Calculated properties

When CaPdAl9 (P63/mmc) is calculated with r2SCAN, the imaginary part of the interband dielectric function at 0.5 eV is 71, the imaginary part of the interband dielectric function at 0.75 eV is 74, the imaginary part of the interband dielectric function at 1 eV is 62, the imaginary part of the interband dielectric function at 1.25 eV is 60, the imaginary part of the interband dielectric function at 1.5 eV is 45 and the imaginary part of the interband dielectric function at 2 eV is 33.

We ran r2SCAN+U on Ce7O12 (R-3, No. 148) and found that its imaginary part of the interband dielectric function at 3 eV is 0.23 and its imaginary part of the interband dielectric function at 5 eV is 3.8.

We ran r2SCAN on Sc2Pt2In3Ge (Cm) and found that its imaginary part of the interband dielectric function at 0.5 eV is 31, its imaginary part of the interband dielectric function at 0.75 eV is 24, its imaginary part of the interband dielectric function at 1 eV is 28, its imaginary part of the interband dielectric function at 1.25 eV is 31, its imaginary part of the interband dielectric function at 1.5 eV is 28 and its imaginary part of the interband dielectric function at 2 eV is 22.

We ran r2SCAN+rVV10 on Ba2MgAu3Bi4 (P-4m2, No. 115) and found that its imaginary part of the interband dielectric function at 3 eV is 14 and its imaginary part of the interband dielectric function at 5 eV is 6.5.

We ran r2SCAN on Hf2Ir3Si (R-3m) and found that its imaginary part of the interband dielectric function at 0.5 eV is 43, its imaginary part of the interband dielectric function at 0.75 eV is 45, its imaginary part of the interband dielectric function at 1 eV is 40, its imaginary part of the interband dielectric function at 1.25 eV is 31, its imaginary part of the interband dielectric function at 1.5 eV is 30 and its imaginary part of the interband dielectric function at 2 eV is 18.

We ran r2SCAN on BaSrCu10 (Pmmm, No. 47) and found that its imaginary part of the interband dielectric function at 3 eV is 7.1 and its imaginary part of the interband dielectric function at 5 eV is 4.9.

When AcPdPt2Ga2 (P-3m1, No. 164) is calculated with r2SCAN, the imaginary part of the interband dielectric function at 0.5 eV is 77, the imaginary part of the interband dielectric function at 0.75 eV is 53, the imaginary part of the interband dielectric function at 1 eV is 37, the imaginary part of the interband dielectric function at 1.25 eV is 26, the imaginary part of the interband dielectric function at 1.5 eV is 21 and the imaginary part of the interband dielectric function at 2 eV is 15.

When Ti5C4N (Immm, No. 71) is calculated with r2SCAN, the imaginary part of the interband dielectric function at 0.5 eV is 22, the imaginary part of the interband dielectric function at 0.75 eV is 15, the imaginary part of the interband dielectric function at 1 eV is 12, the imaginary part of the interband dielectric function at 1.25 eV is 9.9, the imaginary part of the interband dielectric function at 1.5 eV is 10 and the imaginary part of the interband dielectric function at 2 eV is 15.